Computed values

At the RPBE on rescaled rev-vdW-DF2 geometries level, O at a subsurface interstitial site of Si-terminated Mo3Si(110) (the most weakly bound atom of an adsorbed layer of 4.4 O atoms/nm² (3 per cell), with the others left on the surface, most stable site 2.15 to 4.3 Å deep) (remark: the same calculation in rev-vdW-DF2 missed its lab check on pure metals) shows an energy relative to adsorbed O of 3.40 eV.
According to PBEsol on HSE06 geometries, a Ga-on-Zn antisite adjacent to interstitial O in IGZO (P2/m) (Ga and Zn ordered in rows, charge 0, spin 1/2, about C1 symmetry, nucleus: Zn with 6 O at 2.00 to 2.29 Å, 2.29 Å from the atom with the most spin) (remark: this charge is never the stable one; the isotropic part lacks core polarization) has an a_iso(⁶⁷Zn) of -6.00 MHz and a ⁶⁷Zn anisotropic hyperfine constant b (A∥ = a + 2b) of 3.15 MHz.
According to scalar-relativistic r2SCAN, an isolated system of one neutral tin atom and one neutral tellurium atom (lowest electronic state found, the interaction energy over the bare nuclei's repulsion) (remark: not checked against measurements) has a screening function of the repulsive pair potential at 2.4 Å of -0.000252.
According to DFT-HSE06, the TiO2 (rutile) (221)[1-10] STGB (remark: not checked against measurements; may depend on the cell's size) has an interfacial energy of the grain boundary of 0.911 J m⁻².
At the r2SCAN-D4//ωB97X-D3(BJ) level, the gas-phase ion-pair dissociation e⁻ + InFI → InF⁺ + I⁻ + e⁻ (remark: not checked against measurements) shows a 0 K thermochemical threshold energy of 7.82 eV.
According to ωB97M-V//ωB97X-D3(BJ), the gas-phase dissociation GeF2(OH)2 → GeF(OH)2 + F (remark: not checked against measurements) has a bond dissociation energy (BDE) at 0 K of 5.36 eV.
At the DFT-r2SCAN level, O vacancy near the amorphous SiO2/amorphous InGaZnO4 interface (model 2) (3.4 Å into the amorphous InGaZnO4 from interface 2, total charge +1, reaction: H in the O vacancy → the vacancy + H on a nearby anion) (remark: one path at one site in one model; an end point may not be fully relaxed; not checked against measurements) shows a forward energy barrier of 1.28 eV, a backward barrier of 1.13 eV and a reaction energy, ΔE of 0.16 eV.
At the CCSD(T)//ωB97X-D3(BJ) level, the gas-phase dissociative ionization e⁻ + HfMeF2 → HfMeF + F⁺ + 2 e⁻ (remark: not checked against measurements; the spin-orbit correction may lower a closed shell slightly too much) shows a 0 K thermochemical threshold energy of 24.01 eV.
According to r2SCAN+rVV10, the reaction [C2H5O]* + Hf(MeCp)2Me(OMe) → Me* + [C2H5O]Hf(MeCp)2(OMe) (Hf(MeCp)2Me(OMe) = methoxo(methyl)bis(methylcyclopentadienyl)hafnium) at a full inhibitor layer of ethanol (bound by EtOH → C2H5O* + ½ H2; 4.7 per nm²) on bare Cu(111) slab (1.48 nm² cell) (remark: not checked against measurements; an unconfirmed saddle) has a transition-state level, with the zero of energy at the separated reactants of 0.64 eV and an activation energy E_a referenced to the adsorbed state of 1.28 eV.
According to RPBE on r2SCAN geometries, vacancy-mediated La diffusion in scandium trialuminide (Pm-3m) (on Al's site, paired with a vacancy of Al) (remark: the same calculation in r2SCAN missed its lab check) has a Q at fixed vacancy concentration of 0.68 eV.
At the r2SCAN+rVV10 level, Si(OMe)4 adsorbed on hydroxylated α-Al2O3(0001), with 15.3 bridging OH per nm² (coverage 0.73 per nm², intact) shows a Q_Bader(adsorbate), net of 0.00 e and a shift in the local vacuum level above the surface upon adsorption of -0.39 eV.
At the scalar-relativistic r2SCAN level, an isolated system of one neutral lithium atom and one neutral magnesium atom (lowest electronic state found, classical scattering by the repulsive part of the potential, Li striking Mg at rest, by laboratory energy) (remark: not checked against measurements) shows an elastic stopping cross section at 129 eV of 58.0 eV Å², an elastic stopping cross section at 386 eV of 78.9 eV Å², an elastic stopping cross section at 1286 eV of 81.8 eV Å² and an elastic stopping cross section at 3857 eV of 74.2 eV Å².